{"compound": "reaction MoH2Cp2* → MoHCp2* + H* on Mo(110) precovered with 1.7 (Cp) per nm²", "system": "slab area 1.75 × 10⁻¹⁴ cm² per cell", "method": "r²SCAN+rVV10//rev-vdW-DF2", "remark": "the same calculation in rev-vdW-DF2 missed its lab check on clean surfaces' barriers; the clean surface's value is doubtful", "coverage-induced shift of the transition-state energy from its clean-surface value, both relative to the gas phase [eV]": 0.45}
{"compound": "reaction Al(N(CH3)3)* → Al* + N(CH3)3* on Rh(111) precovered with 11.9 AlF per nm²", "system": "slab area 1.01 × 10⁻¹⁴ cm² per cell", "method": "r²SCAN+rVV10//rev-vdW-DF2", "remark": "the same calculation in rev-vdW-DF2 missed its lab check on clean surfaces' barriers; the layer rearranges into a higher form than its reference, and a lower one may exist; the search may have missed a lower arrangement of the layer; only an estimate, as no saddle converged; the slab's lower magnetic state isn't used; it binds differently on the clean surface", "coverage-induced shift of the transition-state energy from its clean-surface value, both relative to the gas phase [eV]": 2.56}
{"compound": "reaction Ru(C6H6)(chd)* → Ru(chd)* + C6H6* on Ru(0001) precovered with 5.0 O per nm²", "system": "1.59 nm² cell, chd: 1,3-cyclohexadiene", "method": "RPBE//rev-vdW-DF2", "remark": "the clean surface's value is doubtful; DFT didn't follow the whole path; the saddle is mainly another motion than the bond's breaking", "coverage-induced shift of the transition-state energy from its clean-surface value, both relative to the gas phase [eV]": 0.68}